Computed values

alpha-ZrCr2
functional: OFR2
second-order elastic constant C33: 268 GPa
second-order elastic constant C44: 64.5 GPa
second-order elastic constant C66: 64.5 GPa